Computed values

crystal & system & functional & remark & surface work function in the presence of the adsorbate [eV] \\
\hline
pristine (001) facet of C54-type TiSi$_{2}$ & reacted GaEt3 (split into C4H10Ga (on Si and Ti) and C2H5 (on Si and Ti)), adsorbate coverage of 0.64 per nm² & r2SCAN on r2SCAN+rVV10 geometries & the thin slab distorts; the surface is metastable, as it has a lower form; other products may be lower & 3.34 \\
pristine Mo(110) & intact adsorbed HfBr4, adsorbate coverage of 0.89 per nm² & r2SCAN on r2SCAN+rVV10 geometries & partly dissociated, with a bond stretched by over 18% & 4.09 \\
bare (110) face of RuAl & reacted SiH3Cl (split into SiH (on Ru), 2 × H (on Ru) and Cl (on Al and Ru)), adsorbate coverage of 1.00 per nm² & r2SCAN on r2SCAN+rVV10 geometries & other products may be lower & 4.74 \\
pristine Rh(111) & adsorbed product of the step RuCp2 → Ru(C5H5)* + C5H5*, adsorbate coverage of 1.01 per nm² & r2SCAN on r2SCAN+rVV10 geometries & the product may have lower forms & 3.87 \\
bare TiN(100) & intact adsorbed SiMe2(NMe2)2, coverage 0.86 per nm² & r2SCAN on r2SCAN+rVV10 geometries & - & 1.79 \\
pristine Ru(0001) & intact adsorbed Ti(NMe2)4, adsorbate coverage of 0.99 per nm² & r2SCAN on r2SCAN+rVV10 geometries & - & 3.19 \\
pristine W(110) & reacted SiH2Cl2 (split into SiH2 (on W) and 2 × Cl (on W)), adsorbate coverage of 0.88 per nm² & r2SCAN on r2SCAN+rVV10 geometries & other products may be lower & 4.49 \\
bare NiSi(010), in the setting Pnma, whose b is the shortest axis & reacted InMe3 (split into CH3In (on Ni and Si) and 2 × CH3 (on Si)), coverage 0.89 per nm² & r2SCAN on r2SCAN+rVV10 geometries & the thin slab distorts; the surface is metastable, as it has a lower form; other products may be lower & 4.25 \\
(2×2)-O_fcc/Ir(111) at θ_O = 0.25 & reacted SiMe3Cl (split into C3H9Si (on O) and Cl (on Ir)), adsorbate coverage of 0.98 per nm² & r2SCAN on r2SCAN+rVV10 geometries & other products may be lower & 5.15 \\
bare Cu(111) & reacted FNO (split into F (on Cu) and NO (on Cu)), coverage 1.14 per nm² & r2SCAN on r2SCAN+rVV10 geometries & other products may be lower & 5.24 \\
pristine Co(0001) & reacted O3 (split into 3 × O (on Co)), adsorbate coverage of 1.19 per nm² & r2SCAN on r2SCAN+rVV10 geometries & other products may be lower & 5.45 \\
uncovered (111) face of CoSi$_{2}$ with a terminal silicon–cobalt–silicon trilayer & intact adsorbed Sn(NMe2)4, adsorbate coverage of 0.91 per nm² & r2SCAN on r2SCAN+rVV10 geometries & partly dissociated, with a bond stretched by over 18%; at best metastable, as a reacted form is lower & 3.41 \\